First-principles data

Crystal & Symmetry & Theory & Remark & Top optical phonon [cm⁻¹] \\
\hline
LaLuCu$_2$O$_2$Se$_2$ & P4mm & r2SCAN & without LO-TO splitting & 492 \\
Sc$_2$HfRh$_2$ & P-3m1 & r2SCAN & without LO-TO splitting & 243 \\